DFT results

Task: estimate the r²SCAN result for La2AgGaS5 (space group Cmc21).
Answer: elastic stiffness C44 23.5 GPa, elastic stiffness C55 38.8 GPa and elastic stiffness C66 31.1 GPa

Task: estimate the r2SCAN+rVV10 result for HgIn2Te2 (space group No. 11).
Answer: 5d-projected electron count per Hg site in the occupied bands 9.9, occupied Hg 5d band centre relative to EF -7.20 eV, 5s-projected electron count per In site in the occupied bands 1.5, occupied In 5s band centre relative to EF -4.92 eV, 5p-projected electron count per In site in the occupied bands 1.7 and 5s-projected electron count per Te site in the occupied bands 1.7

Task: estimate the r²SCAN result for ZrTaMn2Ir2Al2 (space group No. 115).
Answer: DOS at the Fermi level (SOC included) 0.57 per eV per atom and binding energy per atom relative to free atoms (SOC included) 5.56 eV per atom

Q: What does r²SCAN give for Ba4Ru3NbO12 (space group No. 166)?
A: The 2p-projected electron count per O site in the occupied bands is 5.0 and the occupied O 2p band centre relative to EF is -4.26 eV.

Task: estimate the r²SCAN result for anti-B-sesquioxide-type Mg3N2 (space group No. 12).
Answer: electron effective mass at 2° from the a axis 0.19 m_e, me* at 2° from the ab-plane normal 0.22 m_e and electron effective mass along b 0.23 m_e

Task: estimate the HSE06 result for Rb3GeS3 (space group No. 12).
Answer: calculated band gap 3.35 eV

Task: estimate the r²SCAN result for PdAu5Zn2 (space group No. 55).
Answer: interband ε2 at 3 eV 11 and interband ε2 at 5 eV 5.4

Task: estimate the r2SCAN+rVV10 result for C18H14CuN8O8S2 (space group No. 2).
Answer: mean Bader charge on copper atoms 1.21 e, mean Bader charge on carbon atoms 0.78 e, mean Bader charge on oxygen atoms -1.24 e, mean Bader charge on nitrogen atoms -1.31 e, mean Bader charge on hydrogen atoms 0.31 e and mean Bader charge on sulfur atoms 0.38 e

Q: What does r2SCAN shifted to the HSE06 gap give for RbPaV2O7 (space group No. 123)?
A: The ordinary-ray index of refraction at a wavelength of 589 nm is 2.44 and the c-axis refractive index at 589 nm is 2.47.

Task: estimate the r²SCAN result for Ti12Ga3Al (space group P4/mmm).
Answer: net spin moment 0.00 μB/atom

Q: What does r2SCAN+U+rVV10 give for TiCl3 (space group No. 12)?
A: The shear modulus is 9.8 GPa, the modulus of elasticity is 24.6 GPa, the Poisson's ratio is 0.26, the density ρ is 2.64 g/cm³, the bulk modulus (K) is 15.6 GPa and the universal anisotropy index A^U is 3.6.
As measured, TiCl3 (hexagonal) has a density of 2.64 g/cm³ (298 K).

Q: What does r2SCAN+rVV10 give for LaIrBr (space group P-3m1)?
A: The DOS at the Fermi level (SOC included) is 0.25 per eV per atom.